First-principles data

At the r2SCAN-D4//ωB97X-D3(BJ) level, the gas-phase dissociative ionization e⁻ + GeCl2(OiPr) → GeCl(OiPr)⁺ + Cl + 2 e⁻ (remark: not checked against measurements) shows a thermochemical reaction threshold ΔE(0 K) of 11.20 eV.

According to PBEsol on HSE06 geometries, the O(As)–V(Ga) center in zinc-blende GaAs [F-43m] (charge 0, spin 1, about Cs symmetry, nucleus: As with 3 Ga at 2.44 to 2.47 Å, 3.61 Å from the atom with the most spin) (remark: the isotropic part lacks core polarization; in a test radical the isotropic part was over 25% off the all-electron value) has an A_iso(⁷⁵As) of 153 MHz and an axial component T of the As-75 hyperfine tensor (A∥ = a_iso + 2T) of 31.0 MHz.

According to DFT (LDA), polar orthorhombic (Pca21) ZrO2 with Y on 6.25% of the cation sites and compensating vacancies on 1.56% of the O sites ((001) film at -3% biaxial strain, one quasi-random Zr30Y2O63 cell, uniform polarization reversal with the polar and spacer layers swapping roles) (remark: the same calculation in r2SCAN+rVV10 missed its lab check; real films switch at far lower fields) has an intrinsic coercive field from max. dE/dP along the path, forward switching of 13.0 MV/cm and a backward-switching intrinsic Ec, from the steepest gradient of the energy–polarization path of 10.9 MV/cm.

At the r2SCAN+rVV10 level, a surface O atom (bonded to H and Si, and to Hf of the adsorbate; 0.1 Å above the adsorbate-free surface's top heavy atom) beside the adsorbed product of the step O-Hf(NEtMe)2(OH)* + H2O → O-Hf(NEtMe)(OH)2* + HNEtMe (earlier: Hf(NEtMe)4 binds at O-H and loses NEtMe as HNEtMe, then H2O replaces the grafted group's NEtMe with OH, releasing HNEtMe) on (101) surface of α-cristobalite SiO2 with a single-silanol density of 4.9 nm⁻² (surface coverage 0.61 nm⁻²) (remark: the product may have lower forms) shows a length of the O–H bond of 0.97 Å, a length of the O–Si bond of 1.66 Å and a surface–adsorbate O–Hf bond length of 2.41 Å.

At the rev-vdW-DF2 level, an untwisted (0°) bilayer of PtSe2 atop HfSe2 under in-plane interlayer translation from AbC AbC to AbC BcA (stacking listed bottom to top, anions in uppercase, layers strained to a common in-plane lattice constant) (remark: not checked against measurements) shows a lattice parameter of 3.723 Å, a change in the electrostatic potential rise from the vacuum below to the vacuum above of 47.0 mV and a reversible 2D polarisation P⊥ (half the absolute change in perpendicular dipole moment per unit area) of 0.208 pC/m.

At the rev-vdW-DF2//r2SCAN+rVV10 level, the reaction Ga(tfac)2* + F* → Ga vacancy + GaF(tfac)2(g) (tfac = trifluoroacetylacetonate) at a top Ga atom (originally bonded to 3 F and 2 O) on fluorinated β-Ga2O3(010), θ(F) = 11.6 nm⁻² (cell area 1.37 nm²) (remark: not checked against measurements; a state may be metastable; the surface is metastable, as it has a lower form) shows an energy cost of releasing the etch product from the surface into the gas phase of 3.41 eV.

At the r2SCAN+rVV10 level, the etch step (*Ge)3GeCl + H2O(g) → (*Ge)3Ge(OH) + HCl(g) (H2O replacing Cl) on Cl/Ge(111) at a coverage of one Cl on every top-layer Ge atom (in-plane cell area of 1.25 nm²) shows a Ge-O distance at the transition state (a bond that the reaction forms) of 1.88 Å, a Cl-H distance at the transition state (a bond that the reaction forms) of 1.54 Å, a scissile O–H bond length in the transition structure of 1.18 Å and a scissile Ge–Cl bond length in the transition structure of 3.19 Å.

According to r2SCAN+rVV10, one NH3 molecule in Si30C10O55H30 model of organosilicate glass (SiCOH) with a methyl-to-silicon ratio of 1:3 (most stable site in a single supercell, center 2.28 Å from the nearest unperturbed host atom, shortest guest–host distance d(N–Si) = 2.06 Å, static) (remark: the glass is a bond-switching model) has a net Bader charge on the molecule of 0.07 e, a r_max (longest bond in the molecule) of 1.023 Å, a max. glass-atom displacement of 0.36 Å and a glass strain energy of 1.10 eV.

According to detailed balance with unit sticking on optB88-vdW//rev-vdW-DF2, Al(CH3CH(CH2)CH3)2(N(CH3)2) adsorbed on Al-terminated Al3Ta(110) (remark: the same calculation in rev-vdW-DF2 missed its lab check on binding energies) has a lg(k_des/s⁻¹) at T = 200 °C of -2.2, a lg(k_des/s⁻¹) at T = 300 °C of 1.7 and a lg(k_des/s⁻¹) at T = 400 °C of 4.3.

According to DD-RSH-CAM, Ru on Ga's site in zinc-blende GaSb [F-43m] (remark: a charge may not be stable) has a lowest stable charge state q of -2 e.

According to LDA on r2SCAN+rVV10 geometries, an MFM capacitor of tetragonal (P4mm) KNbO3 (001) with its Rh-terminated RhAl(001) top and bottom electrodes shorted (KO-terminated film of 17 cation planes, RhAl electrodes (CsCl structure) coherently strained to the film, sharp interfaces, monodomain) (remark: not checked against measurements; the electrode is strained by up to 5.6%; carriers spilled into the film in r2SCAN+rVV10, so barriers and fields reflect a pinned band edge, not the interface) has an electric field across the film thickness (negative when opposing the polarisation) of -2.5 MV/cm.

According to r2SCAN+rVV10 on rescaled PBEsol geometries, the Mo impurity on the (111) surface of Cu [Fm-3m] (Mo dopant occupying a step-edge Cu lattice site, one dopant per 7.6 Å step length, non-reconstructed (332) vicinal slab, 11.7 Å terraces, close-packed B-step with a triangular microfacet) (remark: relaxed with another moment than this method's; a lower electronic state may be missing) has a μ(Mo) of 2.7 μ_B.

According to scalar-relativistic MP2, an isolated neutral He–Mg atom pair (lowest-energy state found, with respect to the isolated atoms) (remark: not checked against measurements) has an interaction potential at an internuclear distance of 0.25 Å of 395.4 eV, an interaction potential at an internuclear distance of 0.3 Å of 273.1 eV, an interaction potential at an internuclear distance of 0.35 Å of 200.2 eV, an interaction potential at an internuclear distance of 0.4 Å of 154.1 eV, an interaction potential at an internuclear distance of 0.45 Å of 122.6 eV and an interaction potential at an internuclear distance of 0.5 Å of 98.84 eV.

According to r2SCAN+rVV10, a Mo atom (bonded to 2 O and 2 Cl, and to 2 N of the surface) of intact adsorbed MoO2Cl2 on (NH2 + H)/Si(100)-(2×1) (one pair per dimer, all NH2 on one side of the row) (surface coverage 0.85 nm⁻²) (remark: at best metastable, as a reacted form is lower) has a height z (z = 0 at the top heavy atom of the adsorbate-free surface) of 1.4 Å.

According to RPBE//rev-vdW-DF2, the surface dissociation step SiI3* + * → SiI2* + I* on Ni/Si-terminated NiSi(111) (remark: not checked against measurements; the surface itself rearranges; a bond is so stretched that an adsorbate may be little more than its pieces) has a ΔrE for separately adsorbed species of -0.81 eV.

According to rev-vdW-DF2, HMe-amd adsorbed on Rh(111) (HMe-amd: N,N'-dimethylacetamidine) (remark: this method missed its lab check on binding energies) has a G_ads (harmonic), 10 Pa, 200 °C of -0.48 eV, a G_ads (harmonic), 10 Pa, 300 °C of -0.16 eV and a G_ads (harmonic), 10 Pa, 400 °C of 0.16 eV.